DFT (PBEsol) predicts that Al3 O6 Sc1 in R3 (under biaxial strain of -1.5% in the (0001) plane, other dimensions fixed) has a harmonic mean of the directional hole effective masses of 2.829 m_e, a total energy per atom referenced to zero strain of 8.319 meV per atom and an average in-plane stress (tensile positive) of -9.362 GPa.

DFT (PBEsol) predicts that O6 Sn2 Ti1 Zr1 in P4mm has a harmonic mean of the directional hole effective masses of 0.474 m_e and a ΔE relative to Pmm2 of -8.80 meV per atom.